First-principles data

Q: What does LDA give for the cobalt fluoride CoF₂ (space group #136)?
A: The magnetic moment is 1.00 μB/atom.

Task: estimate the LDA result for Mg2RuIrZn2 (space group Amm2) (1 + 1 superlattice).
Answer: magnetic moment 0.04 μB/atom

Q: What does PBEsol+SOC give for the cobalt gallium germanide Co₂GaGe (space group #225)?
A: The magnetic moment is 0.29 μB/atom.

Task: estimate the PBEsol result for SrEu2Bi2 (space group P-3m1).
Answer: magnetic moment 2.80 μB/atom

Q: What does PBEsol+SOC give for the thulium palladium antimonide TmPdSb (space group #216)?
A: The magnetic moment is 0.46 μB/atom.

Task: estimate the PBEsol result for Hf8VMo (space group P2/m) (1 + 1 superlattice).
Answer: magnetic moment 0.15 μB/atom

Task: estimate the HSE06 result for the strontium calcium iridium oxide SrCaIr₂O₆ (space group #12) (2 + 2 superlattice).
Answer: magnetic moment 0.20 μB/atom

Q: What does PBEsol give for Ti10VCr (space group P-62m) (2 + 2 superlattice)?
A: The magnetic moment is 0.16 μB/atom.

Q: What does r2SCAN give for Mn4Fe2Pb3Ge3 (space group Pmmm) (1 + 1 superlattice)?
A: The magnetic moment is 1.21 μB/atom.

Task: estimate the SOGGA11 result for intermetallic MoPt₂Co (space group #63).
Answer: magnetic moment 0.16 μB/atom

Task: estimate the PBEsol result for intermetallic Mg₄TiIn (space group #38).
Answer: magnetic moment 0.24 μB/atom

Task: estimate the MGGAC result for Co4Al3Si (space group P4/mmm).
Answer: magnetic moment 0.20 μB/atom